[MACE-MPA-0 (machine-learned potential)] Cu4PdPt4 (space group I4/mmm, no. 139), neutral missing Cu atom, vs. pure elements, 27 atoms/cell: E_form = 1.31 eV
[DFT-PBEsol] Bi2SnIn9 (space group P4/mmm, no. 123), neutral Sn-on-Bi antisite defect, vs. pure elements, 24 atoms/cell (remark: doubtful): E_form = -0.05 eV